Boltzmann equation in r²SCAN, with Cd's mass set to 24.3 run on CdMg₅S₆ (No. 12), temperature: 300, mass of: Cd, mass: 24.3 finished: four-phonon scattering fraction for heat-carrying modes at 300 K from the Boltzmann transport equation with r2SCAN and an altered atomic mass for one element = 15.2 %, κ-weighted median phonon MFP at 300 K with mass substitution on one element (Boltzmann transport, r2SCAN meta-GGA) = 20.0 nm, r2SCAN phonon thermal conductivity in the a direction at 300 K from Boltzmann transport theory with one element's mass artificially altered = 8.57 W m⁻¹ K⁻¹, b-direction κph at 300 K from the Peierls–Boltzmann equation at the r²SCAN level, with one element assigned a different atomic mass = 8.17 W m⁻¹ K⁻¹, κL along c at 300 K (r2SCAN BTE, mass of one atomic species changed) = 8.77 W m⁻¹ K⁻¹
r2SCAN run on Cu₃Sc₂Si (No. 194) finished: mass per unit volume = 5.81 g/cm³, signed distance to the hull of all other phases (positive above) = 8 meV atom⁻¹, cohesive energy Ec = 4.53 eV per atom, density of states at the Fermi energy = 0.51 per eV per atom
r²SCAN+rVV10 run on PbLa2S4 (I-42d) finished: bulk modulus = 73 GPa
r2SCAN run on ZnAgMg₄ (No. 97), (101) surface finished: surface energy γ = 0.90 J/m^2
r²SCAN, from the Fermi surface run on Mg2Pd3Au (Cmmm) finished: direction-averaged plasma frequency = 5.98 eV
AMSET (on r²SCAN's bands) run on alpha-quartz-type GaAsO₄, wavelength: 193, thickness: 1000, diameter: 30, bias: 2, gap: G0W0, bands: semilocal finished: electron drift mobility in the photodiode = 49.7 cm² V⁻¹ s⁻¹, hole mobility in the photodiode = 1.2 cm² V⁻¹ s⁻¹
r2SCAN run on BeCu₂GeS₄ (No. 121), (001) surface finished: surface energy γ = 0.64 J/m^2
r²SCAN0 run on Hf₂Ba₃O₇ (No. 139) (remark: without LO-TO splitting) finished: highest-frequency Γ mode without LO–TO splitting = 695 cm⁻¹